First-principles data

Compound & Case & Functional & Average Bader charge of Mg [e] & Average Bader charge of Hf [e] & Average Bader charge of Zr [e] & Average Bader charge of O [e] \\
\hline
monoclinic Hf₀.₅Zr₀.₅O₂, space group P21/c, doped with magnesium (3.12% of cation sites) and containing 1.56% compensating oxygen vacancies & clamped to the polar phase's (111) plane at +3% biaxial strain, in its own lowest orientation, one quasi-random Zr16Hf15MgO63 cell & r²SCAN+rVV10 & 1.77 & 2.72 & 2.68 & -1.35 \\